compound, symmetry, case, theory, remark, result
In4As3P, P-43m, interstitial P, r²SCAN+rVV10 with HSE06 band edges, -, (+/0) level relative to the valence band maximum 0.60 eV; (+/0) level's depth below the conduction band minimum 0.05 eV
GaSb-I, -, vacancy-vacancy pair (Vac_Ga–Vac_Sb), DFT-HSE06, -, (0/2-) level relative to the valence band maximum 0.45 eV; (0/2-) level's depth below the conduction band minimum 0.30 eV
tetragonal TbBi₂O₄Br, No. 123, Br vacancy defect (Vac_Br), r²SCAN with HSE06 band edges, 4f levels left out, (+/0) level relative to the valence band maximum 2.27 eV; (+/0) level's depth below the conduction band minimum 0.01 eV
cubic Y₂O₃, -, Ge-N pair (Ge_Y–N_O), PBE0, -, (4+/3+) level relative to the valence band maximum 1.65 eV; (3+/+) level relative to the valence band maximum 2.23 eV; (+/0) level relative to the valence band maximum 2.48 eV; (0/2-) level relative to the valence band maximum 4.49 eV
orthorhombic AgIn₂SbTe₂, No. 36, In vacancy defect (Vac_In), DFT-HSE06, further charges may be stable, (0/-) level relative to the valence band maximum 0.07 eV; (0/-) level's depth below the conduction band minimum 0.40 eV; (-/2-) level relative to the valence band maximum 0.20 eV; (-/2-) level's depth below the conduction band minimum 0.27 eV
rocksalt BaSe, -, interstitial H atom (Hᵢ), r²SCAN+rVV10 with HSE06 band edges, -, (+/-) level relative to the valence band maximum 1.66 eV; (+/-) level's depth below the conduction band minimum 1.15 eV
SiAs4Se8, F-43m, "N on Se's site, site 16e at 0.12 0.12 0.12", DFT-HSE06, -, (0/-) level relative to the valence band maximum 0.01 eV; (0/-) level's depth below the conduction band minimum 1.02 eV
tetragonal Cd₂SnSiAs₄, No. 82, "antisite Sn on the Cd sublattice (Sn_Cd), site 2a at 0 0 0", DFT-HSE06, -, (2+/+) level relative to the valence band maximum 0.90 eV; (2+/+) level's depth below the conduction band minimum 0.02 eV; (+/0) level relative to the valence band maximum 0.91 eV; (+/0) level's depth below the conduction band minimum 0.00 eV